dried amorphous SiO2 with strained, exposed Si sites and 1.4 free OH/nm², band of the Si-O stretch of OH bonded to Si (mixed with the motion of the slab's own bonds; one mode per cell) at the reacting site before the step O-H* + HfCl4 → O-HfCl3* + HCl, lateral cell size 1.5 nm² | rev-vdW-DF2 (remark: one small patch, and a learned potential made the glass) | bond length averaged over the stretching bonds 1.635 Å
Cl-covered Si(110), band of the antisymmetric Si-Cl stretch of Cl bonded to Si (2 modes per cell) at the reacting site after the step SiCl2(g) + Cl* → SiCl3* (at a surface Si atom), 1.3 nm² cell | rev-vdW-DF2 (remark: the product may have lower forms) | bond length averaged over the stretching bonds 2.054 Å